compound  case  functional  remark  result
Si₄O₅N₂ (amorphous)  one NH3 molecule, at one cell's bottleneck, in a ring of 7 Si, 3 N and 4 O atoms, centred 1.95 Å from the nearest atom of the undisturbed glass, closest contact H to O 2.32 Å  transition-state theory on r2SCAN+rVV10  not checked against measurements; a learned potential made the glass; may hold only below about 10^-3 Pa; uncertain by an order of magnitude or more; a real film may be far more permeable  log10 of that cell's dilute-gas permeability in mol/(m s Pa) at 25 °C -26.4
amorphous GeS2  one CO2 molecule  transition-state theory on r2SCAN+rVV10  not checked against measurements; a learned potential made the glass; may hold only below about 10^5 Pa; uncertain by an order of magnitude or more; a real film may be far more permeable; in some cells the barrier is only a lower bound for its path  lg P at 25 °C (permeability P in mol/(m·s·Pa), dilute permeant, median over 5 cells) -20.9
Al₃O₃N (amorphous)  one N2 molecule, at one cell's bottleneck, in a ring of 5 Al, 1 N and 4 O atoms, centred 1.27 Å from the nearest atom of the undisturbed glass, closest contact N to Al 2.04 Å  transition-state theory on r2SCAN+rVV10  not checked against measurements; a learned potential made the glass; bonds of the glass change; for the intact gas, which may also react with the glass; the gas is partly an ion, which semilocal DFT favours; one of the path's saddles is unconfirmed, so the barrier may be too low; a lower path may be missing; uncertain by an order of magnitude or more; a real film may be far more permeable  log10 of that cell's dilute-gas permeability in mol/(m s Pa) at 25 °C -106.6; log10 of that cell's dilute-gas permeability in mol/(m s Pa) at 200 °C -73.0; log10 of that cell's dilute-gas permeability in mol/(m s Pa) at 400 °C -56.0
Si₄₄O₆₆ model of amorphous SiOₓ with x = 1.5  one He atom, at one cell's bottleneck, in a ring of 8 Si and 7 O atoms, centred 1.93 Å from the nearest atom of the undisturbed glass, closest contact He to O 2.25 Å  transition-state theory on r2SCAN+rVV10  not checked against measurements; the glass is a bond-switching model; uncertain by an order of magnitude or more; a real film may be far more permeable  log10 of that cell's dilute-gas permeability in mol/(m s Pa) at 25 °C -21.6; log10 of that cell's dilute-gas permeability in mol/(m s Pa) at 200 °C -18.4; log10 of that cell's dilute-gas permeability in mol/(m s Pa) at 400 °C -16.8; log10 of that cell's dilute-gas permeability in mol/(m s Pa) at 900 °C -15.1
amorphous La2Si2O7  one He atom, at one cell's bottleneck, in a ring of 3 La, 1 Si and 4 O atoms, centred 1.54 Å from the nearest atom of the undisturbed glass, closest contact He to O 2.30 Å  transition-state theory on r2SCAN+rVV10  not checked against measurements; a learned potential made the glass; bonds of the glass change; uncertain by an order of magnitude or more; a real film may be far more permeable  log10 of that cell's dilute-gas permeability in mol/(m s Pa) at 25 °C -29.0; log10 of that cell's dilute-gas permeability in mol/(m s Pa) at 200 °C -23.2; log10 of that cell's dilute-gas permeability in mol/(m s Pa) at 400 °C -20.3; log10 of that cell's dilute-gas permeability in mol/(m s Pa) at 900 °C -17.3
Zr₂Al₂O₇ (amorphous)  one N2 molecule, at one cell's bottleneck, in a ring of 3 Al, 2 Zr and 5 O atoms, centred 1.45 Å from the nearest atom of the undisturbed glass, closest contact N to O 2.20 Å  transition-state theory on r2SCAN+rVV10  not checked against measurements; a learned potential made the glass; bonds of the glass change; for the intact gas, which may also react with the glass; a lower path may be missing; uncertain by an order of magnitude or more; a real film may be far more permeable  log10 of that cell's dilute-gas permeability in mol/(m s Pa) at 25 °C -100.9; log10 of that cell's dilute-gas permeability in mol/(m s Pa) at 200 °C -69.4; log10 of that cell's dilute-gas permeability in mol/(m s Pa) at 400 °C -53.5
MgSiO₃ (amorphous)  one Ar atom  transition-state theory on rev-vdW-DF2 on r2SCAN+rVV10 geometries  not checked against measurements; a learned potential made the glass; uncertain by an order of magnitude or more; a real film may be far more permeable; in some cells a lower path may be missing, or one of the path's saddles is unconfirmed, so the barrier may be too low  lg P at 25 °C (permeability P in mol/(m·s·Pa), dilute permeant, median over 5 cells) -74.9; lg P at 200 °C (permeability P in mol/(m·s·Pa), dilute permeant, median over 5 cells) -52.5; lg P at 400 °C (permeability P in mol/(m·s·Pa), dilute permeant, median over 5 cells) -41.2; lg P at 900 °C (permeability P in mol/(m·s·Pa), dilute permeant, median over 5 cells) -29.7
Na₂Si₂O₅ (amorphous)  one N2 molecule  transition-state theory on rev-vdW-DF2 on r2SCAN+rVV10 geometries  not checked against measurements; a learned potential made the glass; uncertain by an order of magnitude or more; a real film may be far more permeable; in some cells a lower path may be missing, or what the saddle joins is unconfirmed, or the barrier is only a lower bound for its path, or one of the path's saddles is unconfirmed, so the barrier may be too low  lg P at 25 °C (permeability P in mol/(m·s·Pa), dilute permeant, median over 5 cells) -41.8; lg P at 200 °C (permeability P in mol/(m·s·Pa), dilute permeant, median over 5 cells) -31.9; lg P at 400 °C (permeability P in mol/(m·s·Pa), dilute permeant, median over 5 cells) -26.8